crystal; symmetry; case; theory; remark; result
AlMe2(OiPr) adsorbed on bare InP(110); -; coverage 0.68 per nm², intact; r2SCAN+rVV10; -; "adsorbate net charge from Bader analysis 0.03 e; ΔE_vac on adsorption -0.32 eV"
bare Ru(0001) slab; -; "C atom (in C3H9Si; bonded to 3 H and Si, and to Ru of the surface; one of 2 alike) of reacted SiMe3Cl (split into C3H9Si (on Ru) and Cl (on Ru)), coverage 0.99 per nm²"; r2SCAN ΔSCF on r2SCAN+rVV10 geometries; "not checked against measurements; other products may be lower"; "BE(C 1s) + Φ(adsorbate-free surface) − BE(C 1s, C bonded to 3 H and Si in SiMe3Cl gas) -1.49 eV; initial-state part of the C 1s shift (relative to C bonded to 3 H and Si in gaseous SiMe3Cl, after adding the adsorbate-free surface's work function) 1.40 eV; final-state (screening) part of the C 1s shift (relative to C bonded to 3 H and Si in gaseous SiMe3Cl, after adding the adsorbate-free surface's work function) -2.89 eV"
m-HfO2(-111), clean surface; -; reaction Hf* + GeCl4(g) → [1 Ge in Hf's place]* + HfCl4(g) at a top Hf atom (originally bonded to 6 O), 1.31 nm² cell; ωB97M-V//r2SCAN+rVV10; not checked against measurements; ΔE_rxn of the conversion 2.61 eV
khatyrkite (copper dialuminide); -; point defect In_Cu; RPBE; not checked against measurements; "lowest eigenvalue of the elastic dipole tensor (positive for lattice expansion) 9.9 eV; intermediate principal elastic dipole component (sign convention: positive = expansive) 9.9 eV; highest principal component of the elastic dipole tensor, P_max (positive for expansion of the host) 13.3 eV"
a-InGaO (In:Ga = 1:1); -; 36 In atoms, defect-free, quenched sample 4; HSE06 on r2SCAN geometries; "such values missed their lab check, which had only other elements; a learned potential made the glass"; "absolute indium-115 quadrupolar coupling C_Q averaged over all indium atoms 228 MHz; average absolute ¹¹⁵In NQCC (C_Q) across the 16 sites bonded to 5 O atoms 238 MHz; average absolute ¹¹⁵In NQCC (C_Q) across the 15 sites bonded to 6 O atoms 215 MHz; average absolute ¹¹⁵In NQCC (C_Q) across the 3 sites bonded to 7 O atoms 169 MHz"
a-In–Ga–Zn–O with cation ratio In:Ga:Zn = 1:1:2; -; "In atom (bonded to 4 O; to 5 O without the defect; 2.82 Å from the defect) at an O vacancy (charge +2; the missing O was bonded to 3 In and 1 Zn; nearest metals In at 2.1 Å, In at 2.2 Å, Zn at 2.4 Å, In at 2.8 Å and Zn at 3.5 Å)"; HSE06 on r2SCAN geometries; "such values missed their lab check, which had only other elements; a learned potential made the glass; includes a lasting rearrangement of the glass"; quadrupole coupling constant C_Q of ¹¹⁵In -416 MHz
solid Al(C14H26N3)(Et)2 (C14H26N3 has SMILES CC(C)(C)NCc1ccc(CNC(C)(C)C)[n-]1); -; molecular crystal, space group P21/c, 4 formula units per primitive cell; r2SCAN-D4//rev-vdW-DF2; "the same calculation in rev-vdW-DF2 missed its lab check on differences between like compounds; the molecule's bonding changes as it leaves the crystal"; "static sublimation energy without vibrational contributions 136.7 kJ mol⁻¹; sublimation enthalpy at 298 K from the static energy with a −2RT correction 131.7 kJ mol⁻¹; D4 dispersion correction to the static sublimation energy 82.2 kJ mol⁻¹"
O at an interstitial site in amorphous In-Ga-Zn oxide (In:Ga:Zn = 2:1:1 at. ratio); -; at a site where it rests at charge 0 as a peroxide ion, with O bonded to In at 2.18 Å, Ga at 2.19 Å, In at 2.24 Å, and O bonded to In at 2.11 Å, Fermi level at the conduction band minimum, against ½O2; HSE06 hybrid DFT; "a learned potential made the glass; not checked against measurements, and a related check on crystals missed; one site in one model"; "formation energy of the defect in the 0 charge state 0.87 eV; formation energy of the defect in the -2 charge state -0.70 eV"
W(CH3)2* + O* → W(CH2)(CH3)* + OH* step on the (110) surface of W; -; -; harmonic transition-state theory on optB88-vdW//rev-vdW-DF2; the same calculation in rev-vdW-DF2 missed its lab check on barriers; "log10(kf/s⁻¹) at 200 °C, per site at unit coverages -0.7; log10(kf/s⁻¹) at 300 °C, per site at unit coverages 1.7; log10(kf/s⁻¹) at 400 °C, per site at unit coverages 3.4; log10 of the reverse rate constant in s⁻¹ at 300 °C, per site at unit coverages 11.8"
[Ir(NO3)(H2O)5]2+ cation in aqueous media; -; "octahedral, singlet, ligand bound by 1 O; ligand, in any protonation state: nitrate"; ωB97M-V/SMD//B3LYP-D4 with no outer waters; -; "HOMO energy level (E_HOMO) -10.445 eV; lowest virtual orbital energy εL (possibly a diffuse state) 0.282 eV; continuum solvation free energy ΔG_solv -1081.4 kJ mol⁻¹; dipole moment (origin at the center of mass) 21.46 D"
quartz (silicon(IV) oxide); P3_221; point defect As_i, in the lowest form on its migration path; HSE06 hybrid DFT; "a rival form or path lies close; depends on the cell's size; not checked against measurements"; "defect relaxation volume in charge state -1 at EF = E_VBM 35.7 Å^3; relaxation volume at charge -1, Fermi level at the bottom of the conduction band 18.9 Å^3"
free-standing (001) slab of monoclinic (P21/c) Hf0.5Zr0.5O2 with 6 cation layers; -; Hf and Zr in alternate planes, 1×2 cell, bare; LDA on r2SCAN+rVV10 geometries; not checked against measurements; "surface energy per unit area (mean of both faces) 1.8 J/m^2; E_rel (reference: bulk monoclinic P21/c) 493.6 meV per cation; energy of the parent bulk crystal relative to the bulk monoclinic (P21/c) phase 0.3 meV per cation; magnitude of the vacuum-level step across the film 0.00 eV"
wurtzite GaN with Y on 33.3% of the cation sites; -; (0001) film at -3% biaxial strain, one quasi-random Ga32Y16N48 cell; DFT (PBEsol); not checked against measurements; "ε⊥(0) relative to c at fixed strain 12.15; clamped static relative permittivity along the c axis 14.00"
free-standing (001) slab of monoclinic (P21/c) ZrO2 with 6 cation layers; -; at -1.5% biaxial strain, bare; one-shot HSE06 on r2SCAN+rVV10 orbitals and geometries; "this method missed its lab check; the k-mesh can miss a band edge"; E_vac − E_VBM(bulk) averaged over both surfaces 8.50 eV
aqueous [Fe(C2H3O2)2(H2O)4]⁺; -; "octahedral, sextet, ligand bound by 2 carboxyl O; ligand, in any protonation state: acetate"; ωB97M-V/SMD//B3LYP-D4 with 12 explicit outer waters; -; summed IAO partial charge of the outer waters 0.34 e
4L MoS2 (AbA/BcB/CaC/AbA); -; sites lettered from the bottom, anions in capitals, doped by two symmetric gates, carriers at 300 K, atoms held fixed; r2SCAN+rVV10; not checked against measurements; "fraction of carriers in layer 1 from the bottom at an electron density of 0.3×10¹³ cm⁻² 0.65; fraction of carriers in layer 2 from the bottom at an electron density of 0.3×10¹³ cm⁻² 0.23; fraction of carriers in layer 3 from the bottom at an electron density of 0.3×10¹³ cm⁻² 0.09; fraction of carriers in layer 4 from the bottom at an electron density of 0.3×10¹³ cm⁻² 0.03; fraction of carriers in layer 1 from the bottom at an electron density of 1×10¹³ cm⁻² 0.52; fraction of carriers in layer 2 from the bottom at an electron density of 1×10¹³ cm⁻² 0.21"